Calculated properties

1. TiMo (Cmme): LDA electronic DOS in a window of about ±0.2 eV centered on the Fermi energy 1.371 states/eV per atom
2. CoPd (R-3m), (10-10) surface, 4.6 Å film: GGA-PBEsol electronic DOS in a window of about ±0.2 eV centered on the Fermi energy 1.277 states/eV per atom, DOS spin polarization near EF -76.02 %, largest atomic spin magnetic moment 1.990 μB
3. Ag (001), 8.0 Å film: r²SCAN electronic DOS in a window of about ±0.2 eV centered on the Fermi energy 0.250 states/eV per atom
4. ThSi2-type BaGe2 (110), 10.0 Å film: GGA-PBEsol electronic DOS in a window of about ±0.2 eV centered on the Fermi energy 0.410 states/eV per atom